DFT results

| formula | case | functional | remark | ¹⁷O quadrupole coupling constant (C_Q) [MHz] | asymmetry η_Q of the quadrupole coupling tensor |
|---|---|---|---|---|---|
| low-density a-InGaZnO4 model with ρ = 4.75 g·cm⁻³ | O atom (neighbours Zn at 1.86 Å (which has 3 O), Ga at 1.93 Å (4 O), Ga at 1.98 Å (5 O); 3.73 Å from the defect) at an O vacancy (charge +2; the missing O was bonded to 2 In and 1 Zn; nearest metals In at 2.5 Å, Zn at 2.6 Å, In at 2.7 Å, Ga at 3.3 Å and Ga at 3.6 Å) | HSE06 on r2SCAN geometries | such values missed their lab check; a learned potential made the glass; the structure isn't a minimum in HSE06; includes a lasting rearrangement of the glass | 4.70 | 0.29 |